Calculated properties

Q: What does r2SCAN meta-GGA give for V₆GaGe (vanadium gallium germanide) (space group Pm3̄, No. 200)?
A: The magnetic moment per atom is 0.0 Bohr magnetons per atom.

Task: estimate the r²SCAN+U+rVV10 result for NiC₄O₄·4H₂O (space group C2/c, No. 15).
Answer: magnetic moment per atom 0.0 Bohr magnetons per atom

Q: What does r2SCAN meta-GGA give for BaCa₂AgF₈ (barium calcium silver fluoride) (space group P1̄, No. 2)?
A: The magnetic moment per atom is 0.1 Bohr magnetons per atom.

Task: estimate the r2SCAN meta-GGA result for the Ni-Pt-Ga compound Ni₄Pt₂Ga (space group P1, No. 1).
Answer: magnetic moment per atom 0.4 Bohr magnetons per atom

Q: What does r²SCAN+rVV10 give for Fr₂LiGdAt₆ (space group Fm3̄m, No. 225)?
A: The magnetic moment per atom is 0.0 Bohr magnetons per atom.

Q: What does r²SCAN+U give for Fe₂HfSnO₆ (iron hafnium tin oxide) (space group P1, No. 1)?
A: The magnetic moment per atom is 0.0 Bohr magnetons per atom.

Q: What does r2SCAN meta-GGA give for the V-Ag-Zn compound VAgZn₂ (space group P4/mmm, No. 123)?
A: The magnetic moment per atom is 0.0 Bohr magnetons per atom.

Q: What does r2SCAN meta-GGA give for the Hf-Zr-Cu compound Hf₂ZrCu₉ (space group R3̄m, No. 166)?
A: The magnetic moment per atom is 0.1 Bohr magnetons per atom.

Task: estimate the r2SCAN meta-GGA result for NaSrRu2O8 (space group I-4).
Answer: magnetic moment per atom 0.2 Bohr magnetons per atom

Task: estimate the r2SCAN meta-GGA result for the Pd-Pt-Cu compound Pd₆Pt₃Cu (space group P2₁/m, No. 11).
Answer: magnetic moment per atom 0.2 Bohr magnetons per atom

Q: What does r2SCAN meta-GGA give for MgRuIrO₆ (magnesium ruthenium iridium oxide) (space group P3̄1c, No. 163)?
A: The magnetic moment per atom is 0.1 Bohr magnetons per atom.

Q: What does r²SCAN+rVV10 give for RuBr₃ (ruthenium bromide) (space group P6₃/mcm, No. 193)?
A: The magnetic moment per atom is 0.1 Bohr magnetons per atom.